First-principles data

We ran PBEsol on Sn$_4$CGe$_3$ in No. 38 and found that its calculated E$_{gap}$ is 0.0 eV. We ran HSE06@PBE on LiNbO2 in P63/mmc (-0.5% biaxial strain in the (11-20) plane) and found that its calculated E$_{gap}$ is 2.4 eV. We ran GW (G₀W₀@PBE) on Mg$_2$PBr in No. 160 (biaxial ε$_∥$ = -1%, (11$\bar{2}$0) plane) and found that its calculated E$_{gap}$ is 1.3 eV. We ran HSE06@PBE on ordered In$_{0.75}$Ga$_{0.25}$Se in No. 156 (uniaxial [11$\bar{2}$0] strain of +2%) and found that its calculated E$_{gap}$ is 0.8 eV. When SnGeSi$_{10}$ in No. 8 ([001]–[010] shear strain: +0.75%) is calculated with GFN1-xTB (tight binding), the calculated E$_{gap}$ is 0.3 eV. When calcium tungstate (CaWO$_4$) in No. 88 (biaxial ε$_∥$ = -3%, (001) plane) is calculated with HSE06@PBE, the calculated E$_{gap}$ is 5.9 eV. When YInSc2O6 in R32 is calculated with PBE, the calculated E$_{gap}$ is 2.3 eV. When 1T-HfSe2 in P-3m1 is calculated with rVV10, the calculated E$_{gap}$ is 0.4 eV. In experiments on it, the band gap is 1.1 eV. When Mn$_6$SiSnC$_2$ in No. 123 (biaxial ε$_∥$ = +2.4%, (001) plane) is calculated with PBEsol, the calculated E$_{gap}$ is 0.0 eV. When GaPbTe in R-3m (-0.5% biaxial strain in the (0001) plane) is calculated with r2SCAN+rVV10, the calculated E$_{gap}$ is 0.0 eV. When an ultrathin sheet of In$_2$GaSe$_2$S (+1.5% uniaxial strain along the shortest lattice vector, other dimensions fixed) is calculated with HSE06@PBE, the calculated E$_{gap}$ is 2.3 eV. We ran HSE06 on BaCaZrTiO6 in F-43m and found that its calculated E$_{gap}$ is 3.9 eV.